* SnB2O3F2 (P31m): LDA bulk modulus 96 GPa
* Rh5Mn (P-3m1): SevenNet-l3i5 (machine-learned potential) volume 13.9 Å³/atom
* NbVReMoB4 (Amm2), (100) plane strained biaxially by +1%, remaining dimensions unchanged: PET-OMAD-S (machine-learned potential) energy relative to the unstrained cell 3.783 meV/atom, mean in-plane stress, positive in tension 5.947 GPa
* Ba3AlO4F (I4/mcm): SevenNet-l3i5 (machine-learned potential) shear modulus (Hill average) 35.33 GPa, Young's modulus (Hill average) 91.80 GPa, elastic constant C11 104.3 GPa, elastic constant C12 62.83 GPa, elastic constant C13 52.92 GPa, elastic constant C33 144.1 GPa
* AgHgF5 (Immm): SevenNet-0 (machine-learned potential) (remark: doubtful: it relaxed to a cell whose proportions differ from the given one's by over 8%) volume 17.5 Å³/atom
* Pd5Cu (Cmmm): r²SCAN density of states within about 0.2 eV of the Fermi level 1.279 states/eV per atom
* PbCd4Se5 (R3m), on the lattice of PbCd4S5: GGA-PBEsol mean electron effective mass 0.17 m_e
* LaY4ScO9 (Cm): SevenNet-0 (machine-learned potential) (remark: without LO-TO splitting) highest zone-center phonon frequency 609 cm-1